IrCuAl4 (space group R-3m) by GGA-PBE => calculated VBM–CBM gap 0.00 eV
AuCuSn8(010) (space group C222), 17.7 Å thick film by GGA-PBE => calculated VBM–CBM gap 0.00 eV